With ωB97M-V//r²SCAN+rVV10, we obtain for MoOCl4 adsorbed on bare amorphous Al2O3 (1.11 nm² cell) (remark: not checked against measurements; one patch of a glass that a learned potential made; the adsorbed molecule has a nearly broken bond) a molecular adsorption energy (negative if bound) of -2.41 eV. Calculations on the reaction NH* → H* + N* on Al-terminated RuAl(100) with RPBE//rev-vdW-DF2 yield an activation energy (Ea) relative to the adsorbed reactant state of 1.72 eV. With rev-vdW-DF2//r²SCAN+rVV10, we obtain for the etch reaction NiCl2(s) + 2 C2H6(g) → Ni(C2H5)2(g) + 2 HCl(g) of bulk NiCl2 (space group R-3m) (remark: only r2SCAN+rVV10 has a lab check's verdict) an overall reaction energy per removed atom of 4.41 eV. Calculations on the vacancy-hydrogen pair (V_Si–Hᵢ) in 3C-carborundum (3C polytype, charge 0, spin 3/2, about C3v symmetry, nucleus: C with 1 H at 1.10 Å and 3 Si at 1.87 Å, 3.34 Å from the atom with the most spin) with DD-PBE0 on HSE06 geometries (remark: a state with opposed spins is lower; not HSE06's ground state) yield an A_iso(¹³C) of 5.36 MHz, an anisotropic ¹³C HFC A_aniso (A∥ = A_iso + 2A_aniso) of 1.81 MHz and a ∫(ρ↑ − ρ↓) dV over the atom's Voronoi cell of 0.042 electrons. Calculations on the reaction Zr* + 4 F* + 2 Si(CH3)3(OCH3)(g) → Zr vacancy + ZrF2(OCH3)2(g) + 2 SiF(CH3)3(g) at a top Zr atom (originally bonded to already come out onto the surface, 6.4 Å from its site, and has 6 F) on F-covered monoclinic ZrO₂(-111), 18.0 F atoms/nm² (in a rebuilt form of the surface, 1.33 nm² cell) with r²SCAN+rVV10 (remark: this method missed its lab check on which materials etch; the surface has many rebuilt forms, and lower ones may exist; the surface is metastable, as it has a lower form) yield an overall reaction energy per removed atom of 2.27 eV. Calculations on an Mo_5 cluster adsorbed on the α-cristobalite SiO₂(101) surface at a coverage of 4.9 single silanols/nm² (lowest form found, unreacted with the surface) with r²SCAN+rVV10 (remark: this method missed its lab check; may include a change of the surface itself; rests on an intact structure that is metastable against reacting with the surface) yield an energy released per atom when isolated adatoms aggregate into the cluster (positive if exothermic) of 2.39 eV, an energy required to detach a single atom from the cluster onto the bare surface as an isolated adatom of 3.42 eV, an energy per atom above the bulk-metal reference of 3.22 eV, an average binding energy per atom of the supported cluster, free-atom reference (positive = bound) of 2.77 eV and an E_frag (3 + 2 atoms, fragments adsorbed) of 4.41 eV. With ωB97X-D3(BJ), we obtain for gaseous GaMe3(PH3)⁻ (doublet, anion of: trimethyl(phosphine)gallium) (remark: the ion is at best metastable) a Hirshfeld atomic charge of Ga of 0.30 e, a q_Hirshfeld per Me ligand of -0.31 e, a net charge on coordinated phosphine from Hirshfeld population analysis of -0.37 e, a Hirshfeld spin on Ga of 0.20, an unpaired spin population on each methyl ligand from Hirshfeld analysis of 0.05 and a Hirshfeld spin population on the PH₃ ligand of 0.70. Calculations on a layer of adsorbed SiCl on silicon-terminated Mo₃Si (110) (1.35 nm² cell) with rev-vdW-DF2 (remark: not checked against measurements; at best metastable in rev-vdW-DF2; lies above a mixture of thinner and denser layers in rev-vdW-DF2) yield an adlayer energy of formation normalized per adsorbate, 10.3 adsorbates per nm², reference gases SiH₄, HCl and H₂ of -1.10 eV and an adlayer energy of formation normalized per adsorbate, 11.1 adsorbates per nm², reference gases SiH₄, HCl and H₂ of -0.96 eV. Calculations on F⁻ attack on a Si(OH)₃-NHSi(CH₃)₃ cluster representing SiCN with Si–N bond rupture in aqueous medium (3 further explicit waters, etchant at 1 mol/L, associative path) with ωB97M-V/C-PCM//B3LYP-D4 (remark: this method missed its lab check) yield a free energy of the Si–N bond-breaking transition state TS4 relative to the isolated reactants at 25 °C of 43.6 kJ mol⁻¹ and a ΔG of the product complex vs. separated reactants (25 °C) of 1.1 kJ mol⁻¹. Calculations on the gas-phase ion-pair formation e⁻ + BCl3(NMe3) → BCl2(NMe3)⁺ + Cl⁻ + e⁻ with r²SCAN-D4//ωB97X-D3(BJ) (remark: not checked against measurements) yield a thermochemical onset at 0 K of 6.50 eV. With rev-vdW-DF2, we obtain for Ti(CH₃)Br₃/γ-TiAl(110) (Al-terminated) a d_max(C-H) within the adsorbate of 1.11 Å. With optB86b-vdW on r²SCAN geometries, we obtain for copper diffusion by exchange with a vacancy in Ta₂AlC (space group P6₃/mmc, No. 194) (on Al's site, paired with a vacancy of Al) (remark: the same calculation in r2SCAN missed its lab check; diffusion in real samples may be far faster) an activation energy of diffusion with equilibrium vacancies, referenced to bulk Al of 3.70 eV. Calculations on Pt(CH₃)(CO)* → Pt(CH₃)* + CO* on Si-terminated PtSi(011) (b < a < c) with rev-vdW-DF2 (remark: this method missed its lab check; a pose with a barely broken bond is lower) yield an activation energy (Ea) relative to the adsorbed reactant state of 0.99 eV. With r2SCAN, we obtain for GaN (wurtzite), Zn content 16.7% and Hf content 16.7% of cation sites (stress-free, one quasi-random Ga32Zn8Hf8N48 cell, single domain) (remark: not checked against measurements) a piezoelectric stress coefficient e33 of 1.47 C/m2, a piezoelectric stress coefficient e31 of -0.48 C/m2, a piezoelectric stress coefficient e15 of -0.25 C/m2 and a piezoelectric modulus e31,f of a laterally clamped film of -1.08 C/m2. With r²SCAN+rVV10//rev-vdW-DF2, we obtain for solid Mn(C5H5)(CO)3 (molecular crystal, space group P21/c, 4 formula units per primitive cell) (remark: the same calculation in rev-vdW-DF2 missed its lab check on differences between like compounds; melting and decomposition are ignored; a very soft mode may overstate the entropy and pressure) a base-10 logarithm of the vapor pressure in Pa at 0 °C of -1.0, a base-10 logarithm of the vapor pressure in Pa at 25 °C of 0.3, a base-10 logarithm of the vapor pressure in Pa at 50 °C of 1.4, a base-10 logarithm of the vapor pressure in Pa at 100 °C of 3.2 and a T_sub at a vapor pressure of 1 Torr of 341 K. With r2SCAN, we obtain for a chlorine interstitial defect (Clᵢ) in copper (Cu) (space group Fm-3m, No. 225) (most stable site, Cl next to 6 Cu) a lowest of the three local vibrational mode energies of Cl (host atoms fixed) of 35 meV, a Cl LVM energy (middle of 3 modes, fixed host) of 35 meV and a highest Cl vibrational frequency ħω in the rigid-lattice approximation of 37 meV.